Calculated properties

Compound; Symmetry; Theory; Result
LiLaLuBiO6; P21; DFT (r2SCAN); "crystallographic density Dx 7.86 g/cc; signed distance to the hull of all other phases (positive above) 48 meV per atom; cohesive energy 5.47 eV/atom"
TaNbC; Pnma; DFT-PBEsol; "crystallographic density Dx 11.58 g/cc; signed distance to the hull of all other phases (positive above) -13 meV per atom; electronic density of states at the Fermi level N(EF) 0.22 per eV per atom"
V₃W₂Bi₂; I4/mmm; DFT (r2SCAN); "crystallographic density Dx 11.64 g/cc; signed distance to the hull of all other phases (positive above) 89 meV per atom; cohesive energy 4.90 eV/atom; electronic density of states at the Fermi level N(EF) 0.49 per eV per atom"
Ti₂MoHg; Fm3̄m; r²SCAN+rVV10; "crystallographic density Dx 9.79 g/cc; signed distance to the hull of all other phases (positive above) 125 meV per atom; cohesive energy 4.22 eV/atom; electronic density of states at the Fermi level N(EF) 0.82 per eV per atom"